InPt$_6$Pd$_2$ (C2/m) by r2SCAN -> 4d-projected electron count per Pd site in the occupied bands 9.3, centroid of the occupied Pd 4d PDOS (E$_F$ = 0) -2.73 eV, 5d-projected electron count per Pt site in the occupied bands 9.0, centroid of the occupied Pt 5d PDOS (E$_F$ = 0) -3.21 eV, 5s-projected electron count per In site in the occupied bands 1.0, centroid of the occupied In 5s PDOS (E$_F$ = 0) -7.28 eV
C16H19NO4 (P21) by r2SCAN+rVV10 -> avg. Bader vol. (C) 8.8 Å³, avg. Bader vol. (H) 6.4 Å³, avg. Bader vol. (O) 15.2 Å³, avg. Bader vol. (N) 15.6 Å³
BiAm3O3 (C2/m) by r2SCAN -> bulk elastic modulus 80 GPa
ZrAg$_3$Br$_7$ (Cm) by r2SCAN+rVV10 shifted to the HSE06 gap -> static index of refraction (electronic only) 2.09, clamped-ion dielectric permittivity ε(∞) 4.36, refractive index at 589 nm 2.19, double refraction at long wavelengths 0.052, birefringence at 589 nm 0.066, Abbe number (ν$_d$) 13
CdCr2Se3S (Imm2) by r2SCAN -> V$_{zz}$ at the S nucleus 2.86 ×10²¹ V/m², η of the EFG at S 0.07, absolute value of eQV_zz/h at the sulfur nucleus 4.80 MHz, highest zero-field quadrupole resonance frequency of the S nuclei 2.40 MHz
Zn$_{11}$Ce (I4$_1$/amd) by r2SCAN -> ρ 7.63 g/cm³; vs expt.: density 7.32 g/cm³ (BaCd11 type, X-ray density, X-ray powder diffraction)
Pu (P6$_3$/mmc) by r2SCAN -> N(E$_F$) 2.16 per eV per atom
InPt$_3$Sc$_4$ (P4/mmm) by r2SCAN -> 400–700 nm absorption cross section per volume of a sphere in water in the small-particle limit 24 μm²/μm³, 700–1350 nm absorption cross section per volume of a sphere in water in the small-particle limit 7.6 μm²/μm³